First-principles data

When boron replacing tin (site 2 of 3) in ordered Sn₀.₃Ge₀.₄Si₀.₃ in #44 (1 in 9) is calculated with PET-OMat-S (machine-learned potential), the energy of substitution is 0.52 eV.
We ran r2SCAN on the (112̄0) face of CaZnGe in #187 (4.2 Å film) and found that its E_vac − EF is 3.30 eV.
When a neutral Pt-on-Sn antisite in Sn2PtSe6 in P-31m (27-atom cell, from the pure elements) is calculated with HSE06 (remark: doubtful: it includes the strain energy of another functional's geometry), the formation enthalpy is -0.29 eV.
When the (001) face of Rb₂CaBr₄ in #12 (8.1 Å film) is calculated with HLE17, the ionization potential (IP) is 6.91 eV.
When a (001) film of Rh (about 9 Å thick, with Pt for the outermost Rh) is calculated with LDA, the electronic density of states near the Fermi level (within about 0.2 eV) is 1.524 states/eV per atom.
We ran PBEsol on neutral antisite germanium on the silver sublattice in Ba₄AgGe in #15 (24-atom cell) and found that its average outward relaxation of the first-neighbor shell around the defect is -0.094 angstrom and its maximum atomic displacement in the host lattice is 0.261 angstrom.
When a 2D sheet of ordered W₀.₅Mo₀.₅S₁.₅Se₀.₅ in #31 (3 layers) is calculated with r2SCAN+rVV10 (remark: doubtful), the EA is 4.88 eV.
When Ga₇P₆As in #160 is calculated with r2SCAN, the unit cell dimension a is 3.876 angstrom and the c-axis length is 66.46 angstrom.